{"formula": "Cd4HgTe5", "sg": "I-4m2", "case": "(100) surface, film 9.2 angstroms in thickness", "xc": "BEEF-vdW", "electron affinity [eV]": 4.27}
{"formula": "FrCsH2O2", "sg": "Cm", "xc": "PET-MAD-S 1.6 (machine-learned potential)", "bulk modulus [GPa]": 22}
{"formula": "Na2LaSbTe4", "sg": "P2/m", "xc": "PBEsol", "remark": "doubtful", "electron effective mass [electron masses]": 0.23}
{"formula": "RuAl3", "sg": "P42/mnm", "case": "(100) surface, 9.7 Å film", "xc": "LDA", "calculated band gap [eV]": 0.00}
{"formula": "K5LiAs2", "sg": "R-3m", "xc": "PBEsol", "volume [Å³ per atom]": 31.8}
{"formula": "In2Ga3As3Sb2", "sg": "Cm", "case": "neutral As vacancy defect (next to 3 Ga and 1 In), 30-atom supercell, referenced to the pure elements", "xc": "r2SCAN", "remark": "doubtful", "formation energy [eV]": 2.92}
{"formula": "Al4GaP3As2", "sg": "Cm", "case": "neutral As vacancy defect (next to 3 Al and 1 Ga), periodic cell with 30 atoms", "xc": "PBEsol", "remark": "doubtful: it relaxed to a cell whose proportions differ from the given one's by over 8%", "net spin moment of the cell [μB]": 0.325, "largest spin moment on one atom [μB]": 0.043}
{"formula": "RuInO4", "sg": "P2/c", "case": "(001) surface, film 5.2 angstroms in thickness", "xc": "MACE-MPA-0 (machine-learned potential)", "remark": "not the ground state", "surface energy [J/m²]": 0.84}
{"formula": "Mg2Al2Se3Te2", "sg": "P-3m1", "case": "neutral Te vacancy defect, periodic cell with 63 atoms", "xc": "DD-r2SCANH", "calculated widest gap near the Fermi level [eV]": 2.347, "calculated gap between filled and empty levels [eV]": 2.347}
{"formula": "In8P5As3", "sg": "Cm", "xc": "GFN1-xTB (tight binding)", "bulk modulus [GPa]": 62}
{"formula": "VPd3Cu2", "sg": "P4/mmm", "case": "(110) surface, film 11.6 angstroms in thickness", "xc": "LDA", "density of states within about 0.2 eV of the Fermi level [states/eV per atom]": 0.832}
{"formula": "Ca6Mg5Al", "sg": "C2/m", "xc": "rev-vdW-DF2", "density of states within about 0.4 eV of the Fermi level [states/eV per atom]": 0.751}
{"formula": "TiNiSi-type TiPtGe", "xc": "LDA", "calculated band gap [eV]": 0.00}
{"formula": "MgYNi2Ga2", "sg": "P-3m1", "case": "(11-20) surface, film 4.2 angstroms in thickness", "xc": "PBEsol+DMFT", "largest lasting moment of a d shell in the paramagnet [μB]": 0.040, "largest instantaneous moment of a d shell [μB]": 0.951, "mass enhancement of the quasiparticles": 1.101}
{"formula": "CaAl2SiO6", "sg": "Cc", "case": "Cd atom occupying an Al lattice site (4-fold site), 1/8 substitution", "xc": "r2SCAN", "calculated widest gap near the Fermi level [eV]": 4.090, "calculated gap between filled and empty levels [eV]": 0.306}
{"formula": "Cu3IrIn8", "sg": "Pm-3m", "xc": "r2SCAN", "volume [Å³ per atom]": 21.0}
{"formula": "EuCdPb", "sg": "P6_3mc", "case": "(11-20) surface, film 7.5 angstroms in thickness", "xc": "HSEsol", "calculated band gap [eV]": 0.00}
{"formula": "GeSi13C2", "sg": "Cm", "case": "neutral O interstitial, 32-atom cell", "xc": "SCAN+rVV10", "density of states within about 0.4 eV of the Fermi level [states/eV per atom]": 0.077}
{"formula": "Ca3Cu7Ga2", "sg": "C2/m", "case": "neutral Cu-on-Ga antisite, 36-atom cell, from the pure elements", "xc": "r2SCAN+rVV10", "formation energy [eV]": 0.58}
{"formula": "orthorhombic copper metagermanate", "sg": "Pmma", "case": "Sb atom occupying a Ge lattice site, 12.5% Sb-doped", "xc": "PBEsol+DMFT", "remark": "not the ground state", "largest lasting moment of a d shell in the paramagnet [μB]": 0.871, "largest instantaneous moment of a d shell [μB]": 0.947}
{"formula": "SrSnS2", "sg": "Pmn2_1", "case": "neutral S vacancy defect (next to 5 Sn and 1 Sr), 32-atom supercell, referenced to the pure elements", "xc": "WC", "remark": "doubtful", "formation energy [eV]": 2.62}
{"formula": "In3Ga2As4Sb", "sg": "R3m", "case": "(11-20) surface, film 8.5 angstroms in thickness", "xc": "MS0", "electron affinity [eV]": 3.89}
{"formula": "MoAl", "sg": "Fd-3m", "case": "Zn atom occupying an Al lattice site, 1/16 substitution", "xc": "HSE06", "density of states within about 0.4 eV of the Fermi level [states/eV per atom]": 0.306}
{"formula": "BaMg3Ga2", "sg": "C2/m", "xc": "MACE-MPA-0 (machine-learned potential)", "formation energy [eV per atom]": -0.28}
{"formula": "In4Ga4SeTe7", "sg": "Pm", "case": "neutral In-on-Ga antisite defect (site 2 of 4), periodic cell with 32 atoms", "xc": "rVV10", "calculated gap between filled and empty levels [eV]": 0.000}
{"formula": "BaAgBiTe3", "sg": "P2_1/m", "xc": "HSE06", "volume [Å³ per atom]": 34.8}
{"formula": "Zr2Ti4VN7", "sg": "Imm2", "xc": "r2SCAN", "formation energy [eV per atom]": -1.77}
{"formula": "Cs4HBr3", "sg": "Cmmm", "xc": "PBEsol", "shear modulus (Hill average) [GPa]": 5.66, "Young's modulus (Hill average) [GPa]": 14.57, "Poisson's ratio (Hill average)": 0.288}
{"formula": "Mg8Ru3RhIr2Au2", "sg": "Pm", "xc": "PET-OMAD-S (machine-learned potential)", "volume [Å³ per atom]": 15.1}
{"formula": "Y4RuNi3", "sg": "P4/mmm", "case": "neutral Ru-on-Ni antisite defect (site 1 of 2), 32-atom supercell, referenced to the pure elements", "xc": "PBEsol", "formation energy [eV]": 0.14}
{"formula": "Nb4VTl", "sg": "Amm2", "xc": "HISS+SOC", "density of states within about 0.4 eV of the Fermi level [states/eV per atom]": 0.524, "energy of mixing from V5Tl and Nb5Tl in the Cmmm structure [meV/atom]": 6.190}
{"formula": "Co2PtAl3", "sg": "P4/mmm", "case": "(110) surface, film 7.9 angstroms in thickness", "xc": "MACE-MPA-0 (machine-learned potential)", "surface energy [J/m²]": 1.58}